First-principles data

Task: estimate the DFT (r2SCAN) result for ScPdCuAl in F-43m.
Answer: aluminum 3p occupation number per atom 2.7 and occupied Al 3p band centre relative to EF -2.97 eV

Task: estimate the r2SCAN+rVV10 result for SrSb2S4 in Cc, #9.
Answer: antimony 5s occupation number per atom 1.9, Sb 5s-band center vs. VBM (occupied states) -8.05 eV, antimony 5p occupation number per atom 2.3, sulfur 3p occupation number per atom 4.8 and S 3p-band center vs. VBM (occupied states) -2.42 eV

Task: estimate the DFT (r2SCAN) result for MnIrSi in P-62m.
Answer: manganese 3d occupation number per atom 5.6, occupied Mn 3d band centre relative to EF -3.14 eV, iridium 5d occupation number per atom 8.2, occupied Ir 5d band centre relative to EF -3.61 eV, silicon 3p occupation number per atom 3.1 and occupied Si 3p band centre relative to EF -4.60 eV

Task: estimate the DFT (r2SCAN) result for AuCu2Pt in Fm-3m, #225.
Answer: platinum 5d occupation number per atom 9.3, occupied Pt 5d band centre relative to EF -2.96 eV, copper 3d occupation number per atom 9.8, occupied Cu 3d band centre relative to EF -2.45 eV, gold 5d occupation number per atom 9.7 and occupied Au 5d band centre relative to EF -4.84 eV

Task: estimate the DFT (r2SCAN) result for Sn3Mg2Ca in Cmmm, #65.
Answer: tin 5s occupation number per atom 1.7, occupied Sn 5s band centre relative to EF -7.16 eV, tin 5p occupation number per atom 3.3 and occupied Sn 5p band centre relative to EF -2.63 eV

Q: What does r2SCAN+U give for W2AmFrO8 in P-1, #2?
A: The oxygen 2p occupation number per atom is 4.8 and the O 2p-band center vs. VBM (occupied states) is -3.75 eV.

Task: estimate the r2SCAN+U+rVV10 result for CsFeCl4 in Pnma.
Answer: cesium 5p occupation number per atom 6.0, Cs 5p-band center vs. VBM (occupied states) -5.81 eV, iron 3d occupation number per atom 5.8, Fe 3d-band center vs. VBM (occupied states) -5.09 eV, chlorine 3p occupation number per atom 5.6 and Cl 3p-band center vs. VBM (occupied states) -1.30 eV

Q: What does r2SCAN+rVV10 give for P2Se7 in P2_1/c, #14?
A: The phosphorus 3p occupation number per atom is 3.0, the selenium 4p occupation number per atom is 4.2 and the Se 4p-band center vs. VBM (occupied states) is -2.72 eV.

Q: What does DFT (r2SCAN) give for InAg2AcF8 in P2/m, #10?
A: The silver 4d occupation number per atom is 10, the Ag 4d-band center vs. VBM (occupied states) is -0.59 eV, the indium 5s occupation number per atom is 0.4, the In 5s-band center vs. VBM (occupied states) is -6.32 eV, the indium 5p occupation number per atom is 0.5 and the In 5p-band center vs. VBM (occupied states) is -4.84 eV.

Task: estimate the DFT (r2SCAN) result for La2RhAl7 in P-4m2.
Answer: lanthanum 5d occupation number per atom 2.3, occupied La 5d band centre relative to EF -2.19 eV, lanthanum 4f occupation number per atom 0.1, occupied La 4f band centre relative to EF -1.62 eV, rhodium 4d occupation number per atom 8.4 and occupied Rh 4d band centre relative to EF -2.28 eV

Task: estimate the DFT (r2SCAN) result for Ru2Nb3Ta2 in C2/m, #12.
Answer: tantalum 5d occupation number per atom 3.8, occupied Ta 5d band centre relative to EF -2.80 eV, niobium 4d occupation number per atom 4.2, occupied Nb 4d band centre relative to EF -2.38 eV, ruthenium 4d occupation number per atom 7.2 and occupied Ru 4d band centre relative to EF -3.25 eV

Q: What does r2SCAN+U+rVV10 give for NiSbO2Cl in P2_1/m, #11?
A: The nickel 3d occupation number per atom is 8.2, the Ni 3d-band center vs. VBM (occupied states) is -3.66 eV, the antimony 5s occupation number per atom is 1.6, the Sb 5s-band center vs. VBM (occupied states) is -6.54 eV, the antimony 5p occupation number per atom is 1.5 and the Sb 5p-band center vs. VBM (occupied states) is -4.11 eV.

Task: estimate the DFT (r2SCAN) result for Ga4V2Mg in I4/mmm, #139.
Answer: vanadium 3d occupation number per atom 4.0, occupied V 3d band centre relative to EF -1.63 eV, gallium 4s occupation number per atom 1.1, occupied Ga 4s band centre relative to EF -7.05 eV, gallium 4p occupation number per atom 2.5 and occupied Ga 4p band centre relative to EF -3.61 eV

Task: estimate the DFT (r2SCAN) result for AlCuSr2 in Amm2, #38.
Answer: copper 3d occupation number per atom 9.8, occupied Cu 3d band centre relative to EF -2.98 eV, aluminum 3p occupation number per atom 3.3 and occupied Al 3p band centre relative to EF -1.46 eV

Q: What does DFT (r2SCAN) give for Co5Sm2B2 in Cmcm, #63?
A: The samarium 5d occupation number per atom is 2.5, the occupied Sm 5d band centre relative to EF is -2.42 eV, the cobalt 3d occupation number per atom is 7.8, the occupied Co 3d band centre relative to EF is -1.96 eV, the boron 2p occupation number per atom is 2.6 and the occupied B 2p band centre relative to EF is -3.82 eV.

Task: estimate the DFT (r2SCAN) result for PtNiCoNb in Pmmm, #47.
Answer: niobium 4d occupation number per atom 4.3, occupied Nb 4d band centre relative to EF -3.74 eV, cobalt 3d occupation number per atom 7.9, occupied Co 3d band centre relative to EF -2.31 eV, nickel 3d occupation number per atom 8.8 and occupied Ni 3d band centre relative to EF -2.43 eV